| crystal | symmetry | case | method | remark | result |
|---|---|---|---|---|---|
| Ga6NP3As2 | Pm | neutral As vacancy (site 1 of 2), 24-atom cell | LDA | doubtful | net spin moment of the cell 0.000 μB; largest spin moment on one atom 0.000 μB |
| lanthanum(III) tungstate | C2/c | Cu dopant on a W site (Cu_W) (4-fold site), 1/6 substitution | r²SCAN | - | net spin moment of the cell 1 μB; largest spin moment on one atom 0.628 μB |
| wurtzite-stannite CZGS | Pmn2_1 | Bi dopant on a S site (Bi_S) (site 1 of 3), 1/16 substitution | LDA | doubtful: the moment doesn't fit the electron count, so bands are partly filled on this k-mesh | net spin moment of the cell 0.834 μB; largest spin moment on one atom 0.369 μB |
| α-arsenic tritelluride | C2/m | Fe dopant on an As site (Fe_As) (6-fold site), 1/12 substitution | r²SCAN+rVV10 | - | net spin moment of the cell 5.002 μB; largest spin moment on one atom 3.567 μB |
| HgCoC4N4Se4 | P1 | S dopant on a N site (S_N), 1/8 substitution | PBEsol | doubtful: the cell isn't fully relaxed | net spin moment of the cell 5 μB; largest spin moment on one atom 2.243 μB |
| pyrite-type SnO2 | Pa-3 | Y substituting for Sn, 1 in 8 | r²SCAN | - | net spin moment of the cell 1 μB; largest spin moment on one atom 0.102 μB |
| Cu3NbS2Te2 | Cmm2 | neutral vacant Nb site (Va_Nb), cell size N_atoms = 32 | Hartree-Fock | - | net spin moment of the cell 3 μB; largest spin moment on one atom 0.604 μB |
| Mg4SSe3 | Pmn21 | P substituting for S, 1 in 4 | LDA | - | net spin moment of the cell 0.999 μB; largest spin moment on one atom 0.267 μB |
| FrAgS | Cmcm | neutral Fr vacancy, 24-atom cell | HSE06 | doubtful | net spin moment of the cell 0.000 μB; largest spin moment on one atom 0.000 μB |
| Mg2ZnSSe2 | Cmc2_1 | Sb dopant on a Se site (Sb_Se), 1/16 substitution | WC | - | net spin moment of the cell 1 μB; largest spin moment on one atom 0.247 μB |
| α-quartz GeO2 | P3121 | Pd substituting for Ge, 1 in 9 | r²SCAN+rVV10 | - | net spin moment of the cell 2 μB; largest spin moment on one atom 0.885 μB |
| ordered In0.5Ga0.5S0.5Se0.5 | R3m | neutral vacant In site (Va_In) (next to 1 Ga and 3 S), cell size N_atoms = 32 | LDA | doubtful | net spin moment of the cell 0.000 μB; largest spin moment on one atom 0.000 μB |
| wurtzite gallium(III) arsenide | P6_3mc | Ti dopant on a Ga site (Ti_Ga), 1/24 substitution | EV93 | - | net spin moment of the cell 0.997 μB; largest spin moment on one atom 0.796 μB |
| HMnCl3 | P-1 | neutral vacant Cl site (Va_Cl) (site 2 of 3), cell size N_atoms = 30 | LDA | not the ground state | net spin moment of the cell 29 μB; largest spin moment on one atom 4.339 μB |
| TiHf2TaSe8 | P2/m | V substituting for Hf (site 1 of 2), 1 in 4 | HISS | - | net spin moment of the cell 1.445 μB; largest spin moment on one atom 1.907 μB |
| IrRhCoAl3 | Pmm2 | neutral vacant Co site (Va_Co) (site 1 of 2), cell size N_atoms = 48 | PBEsol | doubtful | net spin moment of the cell 0.000 μB |
| antifluorite magnesium germanide | - | S dopant on a Ge site (S_Ge), with 12.5% sulfur | PBEsol | doubtful: the moment doesn't fit the electron count, so bands are partly filled on this k-mesh | net spin moment of the cell 0.741 μB; largest spin moment on one atom 0.018 μB |
| Rb2NaMnO4 | P2_1/m | Tc dopant on a Mn site (Tc_Mn), 1/4 substitution | r²SCAN | doubtful: the run may have ended in a false, metastable or unconverged electronic or spin state | net spin moment of the cell 8 μB |
| In6Ga2PtO8 | Fm-3m | Zn dopant on a Ga site (Zn_Ga), 1/4 substitution | r²SCAN | - | net spin moment of the cell 1 μB; largest spin moment on one atom 0.039 μB |
| In3GaAl3N7 | Cm | Cd dopant on an In site (Cd_In) (site 1 of 3), 1/6 substitution | DD-PBE0 | doubtful | net spin moment of the cell 0.000 μB; largest spin moment on one atom 0.197 μB |
| LiNi2IO6 | R3 | neutral Ni vacancy (site 1 of 2), 40-atom cell | r²SCAN | - | net spin moment of the cell 0.000 μB; largest spin moment on one atom 1.715 μB |
| ordered Mg0.4Cd0.6Se | Cm | Bi dopant on a Se site (Bi_Se) (site 1 of 5), 1/15 substitution | PBEsol | doubtful | net spin moment of the cell 0.224 μB; largest spin moment on one atom 0.053 μB |
| Rh2O3(II)-type aluminum oxide | - | Cd dopant on an Al site (Cd_Al), 1/16 substitution | r²SCAN | - | net spin moment of the cell 1 μB; largest spin moment on one atom 0.208 μB |
| Pb6S5Te | P-3m1 | Sb dopant on a S site (Sb_S) (site 2 of 3), 1/15 substitution | r²SCAN | doubtful: the moment doesn't fit the electron count, so bands are partly filled on this k-mesh | net spin moment of the cell 0.778 μB; largest spin moment on one atom 0.096 μB |
| Ba3CaRu2O9 | P63/mmc | neutral Ni interstitial, 30-atom cell | r²SCAN | not the ground state | net spin moment of the cell 6 μB; largest spin moment on one atom 1.280 μB |
| AgAlSnSe4 | I-4 | I substituting for Se, 1 in 20 | PBEsol | - | net spin moment of the cell 0.926 μB; largest spin moment on one atom 0.154 μB |
| Ba2F2BrI | P4mm | S dopant on a Br site (S_Br), 1/4 substitution | PBEsol+D3(BJ) | - | net spin moment of the cell 1 μB; largest spin moment on one atom 0.863 μB |
| NaAu3TiTe4 | P-43m | neutral vacant Ti site (Va_Ti), cell size N_atoms = 36 | optB88-vdW | doubtful | net spin moment of the cell 0.001 μB |
| α-magnesium sesquicarbide | - | Mn dopant on a Mg site (Mn_Mg), 1/16 substitution | LDA | - | net spin moment of the cell 5.001 μB; largest spin moment on one atom 3.969 μB |
| VS2N3Br2 | P-1 | neutral vacant Br site (Va_Br) (1-fold site), cell size N_atoms = 32 | r²SCAN+D3(BJ) | - | net spin moment of the cell 1 μB |
| PbB2ZrO6 | R-3 | neutral native B interstitial (B_i), cell size N_atoms = 30 | PBEsol | - | net spin moment of the cell 1 μB; largest spin moment on one atom 0.079 μB |
| In4GaAl2As7 | P1 | neutral Al-on-As antisite (site 7 of 7), 28-atom cell | vdW-DF-C09 | doubtful | net spin moment of the cell 0.230 μB; largest spin moment on one atom 0.050 μB |